First-principles data

Within PBEsol, interstitial O at the Σ5 (310)[001] symmetric tilt grain boundary in bcc Mo (one O atom per 0.31 nm² of GB area, tension normal to the GB at 0 K, lateral lattice parameters fixed, 52-site bicrystal, minimum width 5.2 Å, GB spacing 13 Å) (remark: not checked against measurements; a rearranged structure's, as it gave way in part first, so it may depend much on the loading steps; usually a few % past an instability) is found to have an ideal tensile strength (the highest normal stress) of 29.2 GPa.